Calculated properties

Crystal, System, Functional, Calculated density [g/cm^3], Effective polar phonon frequency [cm⁻¹]
polar Pca2₁ phase of Hf0.5Zr0.5O2 with 3.12 cat.% Sr and compensating vacancies on 1.56% of O sites, "stress-free, Zr16Hf15SrO63 SQS supercell, one configuration", r2SCAN+rVV10, 8.041, 303